Computed values

[PBEsol on r²SCAN geometries] Ta substituted at the Pd position in non-crystalline Pd80Si20, averaged over the different sites (remark: the same calculation in r2SCAN missed its lab check; a learned potential made the glass; some hops differ from the host atom's; sites were chosen for an easy hop of the host's atom): difference in vacancy-mediated diffusion activation energy from Pd self-diffusion, taken as barrier difference less vacancy binding energy = 0.44 eV